Mo incorporated on the Al sublattice in aluminium nitride (charge 0, spin 1/2, about Cs symmetry, nucleus: Al with 4 N at 1.87 to 1.91 Å, 3.3 Å from the atom with the most spin, mean of 2 alike) was studied in PBEsol on HSE06 geometries (remark: the ground state is unsure; the sign means little, as η is near 1), where its aluminum-27 nuclear quadrupole coupling eQV_zz/h equals -2.87 MHz.

A Zr–Zr defect pair (Zr_Al–Zr_Al) in alpha-aluminium oxide (charge -1, spin 1/2, about Ci symmetry, nucleus: Al with 6 O at 1.74 to 2.05 Å, 3.33 Å from the atom with the most spin, mean of 2 alike) was studied in HSE, where its aluminum-27 nuclear quadrupole coupling eQV_zz/h equals -10.2 MHz, its η_EFG equals 0.26, its Voronoi spin population of the atom equals 0.003 electrons, its integrated s spin density inside the atomic PAW sphere equals 0.002 electrons, its PAW-sphere p spin population of the atom equals 0.002 electrons and its d-orbital spin population in the atom's PAW sphere equals 0.001 electrons.